monoclinic HfO2 (-111) surface after fluorination (18.3 × 10¹⁴ F atoms/cm²), surface Hf atom (bonded to 4 F and 4 O; 2.2 Å below the adsorbate-free surface's top heavy atom) beside intact adsorbed ClF3, adsorption density 0.76 nm⁻² by HSE06 ΔSCF on r2SCAN+rVV10 geometries (remark: its lab check passed, but had no case like this; the surface is metastable, as it has a lower form; partly dissociated, with a bond stretched by over 18%; its calibration, in a metal, may not carry over; a bond of the surface opens; less sure for a transition metal in a compound) -> Hf 4f7/2 BE (vs. E_vac of the adsorbate-free surface, one-point calibration to experiment) 24.89 eV
wurtzite AlN (space group P63mc), Be dopant on an Al site, charge 0, spin 1/2, about C3v symmetry, nucleus: Al with 4 N at 1.89 to 1.91 Å, 4.97 Å from the atom with the most spin, mean of 3 alike by PBEsol on HSE06 geometries -> ²⁷Al C_Q 1.55 MHz, local spin population from Voronoi analysis 0.003 electrons
PtSSe-on-GaS heterobilayer in the AbbA CbA stacking, PtSSe planes Se-Pt-S bottom to top, stacking written from the bottom layer up, anion sites capitalized, lattice mismatch fully accommodated by strain by rev-vdW-DF2 with spin-orbit coupling (remark: not checked against measurements) -> VBM energy at 0.24 of the way from Γ to K, with the vacuum level above the slab set to zero -6.422 eV, layer-projected weight of the valence band maximum (VBM) on layer 1 from the bottom 8 %, layer-projected weight of the valence band maximum (VBM) on layer 2 from the bottom 92 %, conduction band minimum (CBM) relative to the top-side vacuum level, at 0.46 of the way from Γ to M -5.033 eV, layer 1 character of the conduction-band minimum (bottom layer = 1) 5 %, layer 2 character of the conduction-band minimum (bottom layer = 1) 95 %
bare Ru(0001), band of the C-H stretch of CH3 bonded to Si (the higher in wavenumber of 2 such; one mode per cell) at the reacting site after the step SiMe3* → SiMe2* + Me* (earlier: SiMe3(NMe2) dissociates at its bond to NMe2), 1.0 nm² cell by GGA-PBEsol (remark: not checked against measurements; the product may have lower forms) -> surface-normal component of the infrared intensity per cell 1.8 km/mol
a single Cl adatom on monolayer 1T-SnS2 by transition-state theory on r2SCAN+rVV10 (remark: this method missed its lab check on barriers; the prefactor is assumed, and may be tenfold off) -> surface-diffusion hop rate per path, lowest-barrier direction, 25 °C 1.5e+06 s⁻¹, surface-diffusion hop rate per path, lowest-barrier direction, 100 °C 3.9e+07 s⁻¹, surface-diffusion hop rate per path, lowest-barrier direction, 250 °C 1.8e+09 s⁻¹, surface-diffusion hop rate per path, lowest-barrier direction, 400 °C 1.6e+10 s⁻¹
amorphous gallium zinc oxide with an atomic Ga:Zn ratio of 2:1, O atom (bonded to 2 Ga and 2 Zn at 1.91 to 2.08 Å), quenched sample no. 5, free of defects by r2SCAN with semicore states (remark: such values missed their lab check; a learned potential made the glass; the sign means little, as η is near 1) -> oxygen-17 quadrupolar coupling C_Q 1.94 MHz
amorphous In-Ga-Zn oxide (In:Ga:Zn = 2:3:1), O atom (bonded to 1 In and 2 Ga; 3.29 Å from the defect) at interstitial H (charge -1; as H on metal; nearest metals Ga at 1.7 Å, In at 2.2 Å, Ga at 2.8 Å, Zn at 2.9 Å and In at 3.0 Å) by LAK on r2SCAN geometries (remark: such values missed their lab check; a learned potential made the glass; usually not the lowest form at this charge; includes a lasting rearrangement of the glass) -> oxygen-17 quadrupolar coupling C_Q 4.33 MHz
amorphous indium gallium oxide with an atomic In:Ga ratio of 1:5, O atom (neighbours Ga at 1.84 Å (which has 4 O), Ga at 1.84 Å (4 O), Ga at 2.08 Å (5 O)), defect-free, melt-quenched sample 8, broadened by 1 eV, energy scale aligned to the experimental peak of ZnO by r2SCAN with a full core hole (remark: not checked against measurements; a learned potential made the glass) -> O K-edge σ_abs at peak 1 of 3 1.23 Mb, O K-edge XAS peak cross-section (peak 2 of 3) 0.86 Mb, O K-edge absorption cross section at the 3rd of 3 peaks 0.44 Mb
OH-terminated amorphous Al2O3 (7.2 OH nm⁻²), band of the bend of OH bonded to Al (mixed with the Al-O stretch of O bonded to two Al and Hf; one mode per cell) at the reacting site after the step O-H* + HfCl4 → O-HfCl3* + HCl, simulation cell of 1.1 nm² by rev-vdW-DF2 (remark: such values missed their lab check in r2SCAN+rVV10; one small patch, and a learned potential made the glass; other bonds also changed, which the equation doesn't show; the product may have lower forms) -> harmonic frequency 729 cm^-1
thermal ALD of Al3Ti on Al-terminated Al3Ti(110) from Ti(CH3CH(CH3)O)4, then Al(N(CH3)2)3, then H2, doses: 10 Pa for 2 s then 100 Pa for 10 s then 100 Pa for 10 s, with 5 s purges by a mean-field microkinetic model on r2SCAN+rVV10//rev-vdW-DF2 (worse than guessing on published processes) (remark: this model missed its lab check; the model has no sink for the precursor's carbon, so any that stays limits growth; saturation is unsure, as dense layers rebuild the surface; no growth of Al3Ti, with solid AlN favoured; that may be false, as this functional puts deposition too far uphill; not yet steady) -> net Al deposition per ALD cycle at 400 °C 0.18 atoms/nm²
m-phase HfO2(001) on an amorphous SiO2 layer, Si atom (bonded to 3 O at 1.65 to 1.66 Å and 1 Si at 2.42 Å; 1.4 Å from the defect's centre; 5.2 Å into the amorphous SiO2 from the interface) at an O vacancy (charge 0; 6.2 Å into the amorphous SiO2 from the interface) in a stack by r2SCAN ΔSCF on HSE06 geometries (remark: atoms' shifts narrowly missed their lab check; one small model of the interface; the frozen core made Si's shifts 12% too large in test molecules) -> change in the same atom's Si 2p binding energy on introducing the defect -0.72 eV
α-cristobalite SiO2(101) with single silanols (one OH per surface Si) at 4.9 per nm², reaction O-H* + Ir(EtCp)(cod) → O-Ir(cod)* + EtCpH (first ligand exchange; cod = 1,5-cyclooctadiene), surface supercell of 1.63 nm² by HSE06-D3(BJ)//r2SCAN+rVV10 (remark: r2SCAN+rVV10 missed its lab check on barriers; the saddle may be that of another motion) -> activation barrier, largest rise from a minimum to a saddle 1.57 eV, E_rev‡, largest minimum-to-saddle rise 0.48 eV